Simulation summary

- otherwise unpassivated Ge(001)-(2×1), reaction PH* → P* + H* (decomposition of an adsorbed fragment; the group's H moves to a surface Ge atom that is two bonds from its site) bridging the two atoms of one dimer (Ge and Ge), 2.56 nm² cell: r2SCAN+rVV10 (remark: other bonds change too; the surface rearranged as it relaxed) r(H-Ge), bond formed, in the product geometry 1.53 Å